{"compound": "TiP-type ZrAs", "space_group": "P63/mmc", "method": "r²SCAN", "E_form [eV per atom]": -1.3}